DFT results

Q: What does r2SCAN+rVV10 give for the etch step (*Ge)GeCl3 + Cl(g) → *Ge• + GeCl4(g) (Cl• breaking the last Ge-Ge back bond; once the site has reacted with 2 Cl2) on Ge(100)-(2×1), with one Cl on each dimer atom (1.28 nm² cell) (remark: includes the strain of a crowded layer)?
A: The germanium-chlorine distance in the transition-state geometry, for the bond that forms is 2.92 Å, the Ge-Ge distance at the transition state, a bond that the reaction breaks is 2.63 Å and the lower bound on the barrier's imaginary frequency along the reaction coordinate at the transition state is 155 cm⁻¹.

Q: What does r2SCAN+rVV10 give for the etch step (*Ge)GeCl3 + Cl(g) → *Ge• + GeCl4(g) (Cl• breaking the last Ge-Ge back bond; once the site has reacted with 2 Cl2) on Si$_{0.5}$Ge$_{0.5}$(100)-(2×1) with one Cl per dimer atom (at a site where one Ge atom starts bonded to Cl at 2.17, Cl at 2.17, Cl at 2.18, Ge at 2.57 Å, 1.22 nm² cell) (remark: includes the strain of a crowded layer; one random arrangement of the alloy)?
A: The germanium-chlorine distance in the transition-state geometry, for the bond that forms is 2.73 Å, the Ge-Ge distance at the transition state, a bond that the reaction breaks is 2.70 Å and the lower bound on the barrier's imaginary frequency along the reaction coordinate at the transition state is 145 cm⁻¹.